Formula; Symmetry; Method; Result
Zr2Ni2GeSi; P4mm; MACE-MPA-0 (machine-learned potential); "elastic constant C44 87.74 GPa; Poisson's ratio (Hill average) 0.271; longitudinal speed of sound in a polycrystal 6.132 km/s; transverse speed of sound in a polycrystal 3.439 km/s; elastic Debye temperature 455.2 K"
Be2Cd2STe3; Pmm2; HSE12s; calculated smallest direct gap 1.931 eV